DFT results

Formula & Space group & System & Theory & Remark & Result \\
\hline
gas-phase dissociative ionization e⁻ + WF5(OSiMe3) → WF5⁺ + OSiMe3 + 2 e⁻ & - & - & r2SCAN-D4//ωB97X-D3(BJ) & not checked against measurements & thermochemical threshold at 0 K 13.58 eV \\
amorphous In-Ga-Zn oxide (In:Ga:Zn = 2:1:2) & - & Ga atom (bonded to 4 O; 3.56 Å from the defect) (the lower in coupling of 2 such) at an O vacancy holding one H (charge +1; as H on metal; the missing O was bonded to 1 In and 2 Ga; nearest metals Ga at 2.1 Å, Ga at 2.4 Å, In at 2.7 Å, Zn at 3.2 Å and Zn at 3.2 Å) & HSE06 on r2SCAN geometries & such values missed their lab check; a learned potential made the glass & ⁷¹Ga C_Q -19.4 MHz \\
wurtzite GaN with Hf on 12.5% of the cation sites and compensating vacancies on 4.17% of the cation sites & - & stress-free, one quasi-random Ga40Hf6N48 cell, uniform polarization reversal through the layered hexagonal structure & HSE06 on r2SCAN+rVV10 geometries & not checked against measurements & activation barrier for ferroelectric switching 309.9 meV per formula unit \\
gas-phase dissociative ionization e⁻ + GaH2(OMe) → GaH(OMe) + H⁺ + 2 e⁻ & - & - & B2GP-PLYP-D3(BJ)//ωB97X-D3(BJ) & not checked against measurements & thermochemical threshold at 0 K 16.87 eV \\
the aqueous cleavage of the Si-N bond of Si(NHSiH3)(NH2)2-NH2 (a cluster model of silicon nitride) by HF & - & 3 further explicit waters, etchant at 1 mol/L, associative path & LC-ωPBE-D3(BJ)/SMD//B3LYP-D4 & this method missed its lab check; ωB97M-V's Si-N barriers are far below those from measured etch rates & overall free-energy barrier ΔG‡ (25 °C, largest climb from the reactants or any earlier minimum) 21.6 kJ/mol; log₁₀(k$_{TST}$/s⁻¹) per bond (25 °C, [etchant] = 1 M) 9.0 \\
LaPd2Ga3 & P6/mmm & r2SCAN structure & PBEsol + Boltzmann transport with a constant relaxation time & the same calculation in r2SCAN missed its lab check on Hall coefficients for a constant mean free path & ordinary Hall coefficient for B ∥ a and ω$_{cτ}$ ≪ 1 at 295 K (R$_{H}$ < 0 for electrons) 0.944 ×10⁻¹⁰ m³/C; ordinary part of the weak-field Hall coefficient at 295 K for H//c (R$_{H}$ < 0 if electron-like) 0.294 ×10⁻¹⁰ m³/C; ordinary ⟨R$_{H}$⟩ (295 K, B → 0, orientation average) 0.727 ×10⁻¹⁰ m³/C \\
the gas-phase reaction AlBrCl2 → AlBrCl + Cl & - & - & r2SCAN-D4//PBE0-D3(BJ) & not checked against measurements & enthalpy of reaction at 298 K 469.8 kJ/mol \\
H$_{2}$S adsorbate on a distorted, bare cubic TaN(100) slab & - & coverage 0.65 per nm², reacted: split into SH (on Ta) and H (on Ta), 1 S-H bond opened & r2SCAN+rVV10 & this method missed its lab check; the thin slab distorts; the surface is metastable, as it has a lower form; other products may be lower & E$_{ads}$ for reactive adsorption from the gas phase (negative if exothermic) -2.66 eV \\
protolytic elimination of HF from RhF$_{6}$ + HI to form RhF$_{5}$I in the gas phase & - & - & transition-state theory with Eckart tunneling on ωB97M-V//ωB97X-D3(BJ) & this method missed its lab check on rates; in ωB97M-V at 300 °C it's limited by collisions, so only an upper bound; needs a change of spin, so may be far slower; overstated, as the saddle lies below the reactants; a path in another spin may be far faster & log10 of the high-pressure-limit rate constant (cm³ molecule⁻¹ s⁻¹) at 100 °C on the quartet surface -9.6; log10 of the high-pressure-limit rate constant (cm³ molecule⁻¹ s⁻¹) at 200 °C on the quartet surface -9.6; log10 of the high-pressure-limit rate constant (cm³ molecule⁻¹ s⁻¹) at 300 °C on the quartet surface -9.5; log10 of the high-pressure-limit rate constant (cm³ molecule⁻¹ s⁻¹) at 400 °C on the quartet surface -9.5 \\
yttrium–cerium co-doped tetragonal ZrO$_{2}$ (P42/nmc), on 12.5% and 6.25% of cation sites respectively, with 3.12% of O sites vacant as compensation & - & stress-free, one quasi-random Zr26Y4Ce2O62 cell & r2SCAN+rVV10 & - & shortest axis of the pseudocubic unit cell 5.141 angstrom; length of the middle pseudocubic axis 5.158 angstrom; longest pseudocubic lattice parameter 5.180 angstrom \\
4H-SiC(11-20), otherwise H-terminated & - & reaction SiH2Cl2(g) → SiHCl2* + H* (dissociative adsorption; SiHCl2 goes to the C atom and H to the Si atom) at two bonded surface atoms (bare Si and bare C), 1.07 nm² cell & rev-vdW-DF2//r2SCAN+rVV10 & not checked against measurements & reactant adsorption energy (negative if bound) -0.46 eV; E$_{rxn}$ (product vs. separated reactants) -2.32 eV \\
reaction Rh(acac)(cod)* → Rh(cyclo[CH2CH2CHCHCH2CHCHCH])(acac)* + H* on Rh(111) precovered with 10.2 Si per nm² & - & 1.57 nm² cell, acac: acetylacetonate, cod: 1,5-cyclooctadiene & harmonic transition-state theory on rev-vdW-DF2 & this method missed its lab check on clean surfaces' barriers; the barrier may be far too high, as the path may not begin at the reactant's lowest pose; the surface itself rearranges; only an estimate, as no saddle converged; may be too fast, as any rise to the separated fragments isn't counted & log10 of the reaction probability per incident gas molecule at 300 °C 0.0 \\
single ruthenium adatom on suspended monolayer PtS$_{2}$ (1T polytype) without defects & - & - & RPBE on r2SCAN+rVV10 geometries & not checked against measurements; may not be converged; a trap on the path costs more to leave; assumes that the spin changes freely & ΔE‡ for passage through the sheet, relative to the landing site 1.26 eV \\
the gas-phase ion-pair formation e⁻ + RuBr4 → RuBr3⁺ + Br⁻ + e⁻ & - & - & CCSD(T)//ωB97X-D3(BJ) & not checked against measurements; a ground state's spin is unsure & thermochemical threshold at 0 K 7.87 eV \\
Li$_{2}$Pd & P6/mmm & r2SCAN structure & r2SCAN+SOC & the lattice has imaginary phonons at 295 K in one or more functionals & ρλ along the a axis at constant λ 20.4 ×10⁻¹⁶ Ω m²; product of bulk resistivity and electron mean free path for current along c, with constant mean free path 7.31 ×10⁻¹⁶ Ω m²; resistivity scaling figure of merit ρλ (constant-λ approximation, from orientation-averaged σ) 12.8 ×10⁻¹⁶ Ω m² \\
Hf$_{0.5}$Zr$_{0.5}$O$_{2}$:Ti (Pca2₁, Ti on 6.25% of cation sites) & - & (111) film at -1% biaxial strain, one quasi-random Hf15Zr15Ti2O64 cell, single domain, axis 1 the long one and 3 along the polarization as counted from fluorite & r2SCAN+rVV10 & not checked against measurements & C11 400 GPa; C22 404 GPa; C33 387 GPa; C23 130 GPa; C13 115 GPa; C12 157 GPa \\
CH$_{2}$NH$_{2}$ surface species on NiSi(010) with Ni and Si in the outermost layer (axis lengths b < a < c) & - & - & rev-vdW-DF2 & - & net QTAIM charge on the adsorbate -0.71 e; change in work function due to adsorption of one adsorbate per 1.16 nm² -0.78 eV; ω$_{max}$ of the adsorbate (harmonic) 3335 cm-1 \\
ruthenium monoaluminide (RuAl) & Pm-3m & $\mathrm{Co_{Al}}$ & RPBE on r2SCAN geometries & - & magnetic moment on the Co atom 1.60 μB \\
β-trisilicon tetranitride & P6$_{3}$/m & $\mathrm{N_{i}}$, net spin 1 μB at charge 0 and 0 μB at charge -1, in a metastable form at charge -1 & HSE06 & from an extrapolated curve; such barriers missed their lab check, and real ones can be far lower & E$_{b}$,p (classical, CC diagram, q = -1 before capture) 0.92 eV \\
aqueous oxidation of the Si-Si bond of Si(SiH3)F2-SiH3 (a cluster model of silicon) by H2O2 with H3O⁺ & - & 3 further explicit waters, etchant at 1 mol/L, its parts already together, multistep oxidation & ωB97M-V/SMD//B3LYP-D4 & this method missed its lab check; in ωB97M-V/SMD it lies below a neighboring minimum, so is no barrier from that side & Gibbs free energy of the first transition state (Si-O bond formation and H transfer) relative to the separated reactants at 25 °C 47.3 kJ/mol \\
OH* on bixbyite Y$_{2}$O$_{3}$(111) fluorinated with 3.1 bridging F per nm² & - & coverage 0.52 per nm², intact & r2SCAN+rVV10 & the gap nearly closes, so it's sensitive to the cell and method; a bond of the surface opens & minimum O-Y distance between adsorbate O and surface Y 2.31 angstrom; largest O-H bond length change, adsorbed minus free molecule -0.013 angstrom \\
an isolated pair of neutral N and Ne atoms & - & lowest electronic state found, positive if the Ne end is positive & scalar-relativistic r2SCAN & - & dipole moment with the atoms 0.3 Å apart -0.86 D; dipole moment with the atoms 0.35 Å apart -0.67 D; dipole moment with the atoms 0.4 Å apart -0.18 D; dipole moment with the atoms 0.45 Å apart 0.28 D; dipole moment with the atoms 0.5 Å apart 0.13 D; dipole moment with the atoms 0.6 Å apart -1.28 D \\
the reaction Mo(NH3)(CO)3* → Mo(CO)3* + NH3* on Mo/N-terminated β-Mo2N(001) & - & - & rev-vdW-DF2 & this method puts whole depositions too far uphill; the program warned about an electronic state & energy of reaction with all species adsorbed separately 0.22 eV \\
gas-phase reaction between MoOCl$_{4}$ and HI yielding the addition product Mo(OH)Cl$_{4}$I & - & - & PBE0-D3(BJ)//ωB97X-D3(BJ) & not checked against measurements & ΔH$_{rxn}$ at 298 K 59.6 kJ/mol \\